crystal & symmetry & method & result \\
\hline
Na$_2$WReO$_6$ & Fm-3m & DFT (r2SCAN) & magnetic moment 0.0 μB per atom \\
NaTlRe2O8 & I-4 & DD-r2SCANH with spin-orbit coupling & computed bandgap 5.1 eV \\
HfNi$_3$ & Pm-3m & DFT (r2SCAN) & magnetic moment 0.0 μB per atom \\
cesium strontium bromide & Pnma & r2SCAN+rVV10 & shear modulus 7 GPa; tensile modulus 19 GPa \\
LiBi$_2$O$_5$(OH) & P1 & r2SCAN+rVV10 & mass density 6.93 g/cc; decomposition energy (negative if stable) 115 meV/atom; crystal binding energy relative to isolated atoms 3.72 eV atom⁻¹ \\
LiTcO(PO$_4$) & Cmme & DFT (r2SCAN) & magnetic moment 0.0 μB per atom \\
NaCaRh4 & F-43m & DFT (r2SCAN) & volume 17 Å^3/atom \\
LiOsWO6 & P21/c & r2SCAN+rVV10 & heat of formation -1.9 eV atom⁻¹ \\